[PET-OMat-S (machine-learned potential)] Ti₂Te₃ (P3̄1c), -1.6% strain applied along the [0001] axis: V/N = 25.5 A^3/atom
[revPBE+D3] BiSb3Se6 (R3m): V/N = 28.2 A^3/atom